First-principles data

AlP (F-43m) at a substitutional Ge doping level of 7.6×10²⁰ cm⁻³ (Al-site dopant fraction x = 3.12%), neutral dopants in a periodic supercell, undoped r2SCAN lattice parameters, without SOC; TASK on r2SCAN geometries (remark: not checked against measurements; the band is ill-defined, so it's taken as rigid; dopant states pin the Fermi level, so the carrier count is an estimate); EF − EC 0.124 eV